Simulation summary

- HfMoO4 (C2/m): r²SCAN computed electronic band gap 0.08 eV
- NiV9O15 (P-1): HSE computed electronic band gap 0.08 eV
- La2Ni4Sn3Ge (P-4m2): r²SCAN computed electronic band gap 0.00 eV
- MgZnTe2 (P-4m2): HSE computed electronic band gap 2.49 eV